First-principles data

PBEsol ΔSCF on r2SCAN+rVV10 geometries predicts that a Ga atom (in C4H10Ga; bonded to 2 C, and to 2 O of the surface) of the adsorbed product of the step O-H* + GaEt3 → O-GaEt2* + C2H6 on (010) β-Ga₂O₃ hydroxylated to 5.8 bridging and 5.8 terminal OH/nm² (coverage 0.73 × 10¹⁴ cm⁻²) (remark: its lab check passed, but had no case like this; the product may have lower forms) has a Ga 2p3/2 relative binding energy (substrate line set to zero) of -0.41 eV.